Crystal; Symmetry; Theory; Result
Hg4ZnMgS5Se; Cm, #8; DFT-r2SCAN; "D_calc 6.320 g/cm^3; mean nearest-neighbor separation 2.469 angstrom; a-axis lattice constant 18.00 angstrom; b 4.110 angstrom; unit-cell parameter c 8.266 angstrom; angle between the a and c axes of the conventional cell 103.5 degrees"
AlIn3SbN3; Pmm2, #25; DFT-r2SCAN; "D_calc 6.177 g/cm^3; mean nearest-neighbor separation 2.140 angstrom; a-axis lattice constant 3.669 angstrom; b 7.264 angstrom; unit-cell parameter c 5.398 angstrom; average distance from the N site to its 4 nearest neighbors 2.178 angstrom"
HfCa6Se2S6; Fm-3m, #225; DFT-r2SCAN; "D_calc 3.406 g/cm^3; mean nearest-neighbor separation 2.735 angstrom; a-axis lattice constant 11.45 angstrom; mean S–neighbor distance (5 nearest neighbors) 2.818 angstrom; mean Se–neighbor distance (5 nearest neighbors) 2.862 angstrom"
Al3NiPtRu; P4mm, #99; DFT-r2SCAN; "D_calc 9.185 g/cm^3; mean nearest-neighbor separation 2.544 angstrom; a-axis lattice constant 3.032 angstrom; unit-cell parameter c 8.571 angstrom; average distance from the Pt site to its 14 nearest neighbors 2.787 angstrom"
HgZnSe2; I-42d; DFT-HSE06; "D_calc 6.750 g/cm^3; mean nearest-neighbor separation 2.524 angstrom; a-axis lattice constant 5.950 angstrom; unit-cell parameter c 11.79 angstrom; mean Hg–neighbor distance (4 nearest neighbors) 2.668 angstrom"
HfSeS4; P-1, #2; r2SCAN+D3(BJ); "D_calc 4.864 g/cm^3; mean nearest-neighbor separation 2.511 angstrom; mean Se–neighbor distance (6 nearest neighbors) 2.512 angstrom"
Zn3Hg2Be2Te7; R3m, #160; DFT-HSE06; "D_calc 6.215 g/cm^3; mean nearest-neighbor separation 2.593 angstrom; a-axis lattice constant 4.320 angstrom; unit-cell parameter c 74.81 angstrom; average distance from the Be site to its 4 nearest neighbors 2.551 angstrom"
HgSnSe2; R3m, #160; DFT-PBEsol; "D_calc 8.102 g/cm^3; mean nearest-neighbor separation 2.874 angstrom; a-axis lattice constant 3.980 angstrom; unit-cell parameter c 21.39 angstrom; average distance from the Sn site to its 6 nearest neighbors 2.862 angstrom"